Calculated properties

α-quartz SiO2(10-10) with 7.6 vicinal silanols per nm², band of the O-H stretch of hydrogen-bonded OH bonded to Si (5 modes per cell), computational cell 1.3 nm² in area
functional: r2SCAN+rVV10
remark: not checked against measurements
absolute IR intensity A per cell (E-field perpendicular to the surface): 3.1 km/mol

otherwise H-covered Si(110), band of the torsion of SiH bonded to Si (mixed with the bend of H bonded to two Si; one mode per cell) at the reacting site after the step SiH2Cl* → SiH* + HCl(g) (at two bonded surface atoms (Si-SiH2Cl and Si-H)), 1.3 nm² cell
functional: r2SCAN+rVV10
remark: not checked against measurements; this method's intensities are noisy on Si and Ge, and weak ones by twofold or more; the product may have lower forms
absolute IR intensity A per cell (E-field perpendicular to the surface): 1.0 km/mol